First-principles data

With RPBE, we obtain for Sc impurity at the hcp Ru (101̄2)[12̄10] symmetric tilt GB (1.46 at/nm² of solute) (remark: the same calculation in r2SCAN missed its lab check) an E_seg at the most stable site (reference: most stable site in bulk Ru, negative = bound) of -0.82 eV.